DFT results

A neutral copper antisite on the platinum site (6-fold site) in Cu$_{2}$Pt$_{7}$Ca$_{3}$ in C2/m, monoclinic (36-atom cell, from the pure elements) was studied in optB88-vdW (remark: doubtful: it includes the strain energy of another functional's geometry), where its E$_{form}$ equals 0.53 eV.
A (1 1 0) slab of Cd$_{2}$OSe in Cmc2$_{1}$, orthorhombic (10.8 Å film) was studied in PET-OMat-S (machine-learned potential) (remark: doubtful: the cells may differ in a second way, such as a distortion that only some of them made, so their differences needn't come from the stated change), where its surface energy γ equals 0.32 J/m2.
Within rev-vdW-DF2, SnZrS$_{3}$Se in Cm, monoclinic is found to have a theoretical electronic band gap of 0.00 eV.
Strontium incorporated on the yttrium sublattice in Al$_{11}$RuY in C2/m, monoclinic (1 in 4) was studied in PET-MAD-S 1.6 (machine-learned potential), where its substitutional energy equals 0.69 eV.
Within r2SCAN meta-GGA, CuAg$_{6}$ in R$\bar{3}$m, rhombohedral is found to have a cell length a of 2.878 angstrom and a unit cell dimension c of 48.36 angstrom.
Within DFT (PBEsol), a (1 0 0) slab of MoTa$_{3}$ in C2/m, monoclinic (13.8 Å film) is found to have a theoretical electronic band gap of 0.00 eV.
Hf2Cr3Ir in P63/mmc was studied in HSE06 hybrid DFT, where its DOS within ~0.4 eV of E$_{F}$ equals 0.666 states/eV per atom, its Voigt–Reuss–Hill shear modulus equals 57.05 GPa, its Young's modulus (Voigt–Reuss–Hill average) equals 157.6 GPa, its elastic tensor component C$_{11}$ equals 292.7 GPa, its elastic tensor component C$_{12}$ equals 223.5 GPa and its elastic tensor component C$_{13}$ equals 154.2 GPa.
Hafnium incorporated on the niobium sublattice in PtNbSi in Pnma, orthorhombic (1 in 8) was studied in PET-OMAD-S (machine-learned potential), where its substitutional energy equals -0.93 eV.
Within r2SCAN meta-GGA, the (010) surface of Ca2CrSbO6 in P21/c (11.0 Å film) is found to have a surface energy γ of 1.63 J/m2.
Ca$_{3}$S$_{5}$O in Imm2, orthorhombic was studied in MACE-MPA-0 (machine-learned potential), where its cell volume per atom equals 22.9 Å^3/atom.
Within DFT-LDA, a (1 0 0) slab of HgPb$_{2}$S$_{3}$ in C2/m, monoclinic (12.0 Å film) is found to have a CBM depth below vacuum of 3.80 eV.
Na substituting for Mg in Mg2AgAlS4 in I-42m (1 in 10) was studied in r2SCAN+D3(BJ)-ATM, where its total magnetization of the cell equals 1 Bohr magnetons and its maximum local spin moment equals 0.066 Bohr magnetons.